DFT results

α-quartz SiO2(0001) with 9.7 geminal silanols per nm², after adding 2.8 HCl per nm², one impact of a neutral 25 eV Ar atom, incident along the surface normal, aim point 0.1 Å from the topmost Si, trajectory 1.83 Å from one H (1.2 Å above the top) and 1.46 Å from another H (0.7 Å above the top), T = 0 K; PBEsol on r2SCAN geometries (remark: not checked against measurements; a longer run might end differently; one trajectory, not a mean); lasting change in total energy on going from the undisturbed target and free incident particle to the relaxed target plus any departed particles at rest 3.60 eV